Computed values

PET-OMat-S (machine-learned potential) predicts that Pb5GeSe6 in P-62m (remark: doubtful: the cell and its end members may not have kept one structure) has an E_mix (ref. PbSe and GeSe, both P63/mmc) of 15.49 meV/atom.